Calculated properties

Co₃BiC₉O₉ in P6₃mc, scheme: MBD-FI, parts: molecules; HSE06 without dispersion (on r2SCAN+rVV10's structures); dispersion-uncorrected HSE06 lattice energy: -17.8 kJ mol⁻¹